[hybrid DFT (HSE06)] monoclinic zirconium oxide (space group #14), lanthanum-calcium pair (La_Zr–Ca_Zr) (remark: the host may rearrange around Ca_Zr–La_Zr(-1)): metastable ε(-1/-2) − E_v = 2.13 eV, metastable E_c − ε(-1/-2) = 3.08 eV
[hybrid DFT (HSE06)] wurtzite gallium mononitride, lithium-arsenic pair (Li_Ga–As_N) (remark: As_N–Li_Ga(+2) can rearrange into a lower defect; As_N–Li_Ga(+2) has rearranged away from the named sites; As_N–Li_Ga can rearrange into a lower defect): ε(+2/+1) − E_v = 0.92 eV, E_c − ε(+2/+1) = 2.28 eV
[hybrid DFT (HSE06)] ScBi3O6 (space group #148), scandium self-interstitial (Sc_i): ε(+3/+1) − E_v = 2.15 eV, E_c − ε(+3/+1) = 1.31 eV
[r2SCAN with HSE06 band edges] orthorhombic-I hafnium dioxide (space group #61), scandium on the hafnium site (Sc_Hf): 300 K emission peak width (FWHM) for capture of a CBM electron by the 0 charge state = 0.65 eV